First-principles data

ωB97M-V//r²SCAN+rVV10 with a CCSD(T) cluster correction gives the reaction O-SiH2(NEt2)* + NH3 → O-SiH2(NH2)* + HNEt2 (co-reactant's ligand exchange; following O-H* + SiH2(NEt2)2 → O-SiH2(NEt2)* + HNEt2; the grafted Si is bonded to one O of the surface) on silanol-terminated SiO₂(101) in the α-cristobalite structure, α_OH = 4.9 OH/nm² (single silanols only) (1.63 nm² surface cell) (remark: r2SCAN+rVV10 missed its lab check on barriers; a higher saddle may lie on the way; the saddle covers only part of the step) an E_a from the adsorbed state of 0.69 eV, a relative energy of the transition state (zero = separated reactants) of 0.21 eV, an energy barrier of the reverse surface reaction, from adsorbed products of 0.57 eV and an overall energy barrier including desorption (largest rise from any state to a later one) of 0.69 eV.
ωB97M-V//r²SCAN+rVV10 with a CCSD(T) cluster correction predicts that the reaction Si2H6(g) + H* → SiH3* + SiH4(g) (exchange with a surface group; the molecule's Si atom gives one of its own H atoms to the leaving group, and takes the surface's) at a surface Si atom at a step's edge on H-terminated Si(001)-(2×1) stepped surface whose SB step edges are not rebonded (4.73 nm² surface cell) (remark: not checked against measurements) has an E_a from the adsorbed state of 1.88 eV, a relative energy of the transition state (zero = separated reactants) of 1.48 eV, an energy barrier of the reverse surface reaction, from adsorbed products of 1.96 eV and an overall energy barrier including desorption (largest rise from any state to a later one) of 1.88 eV.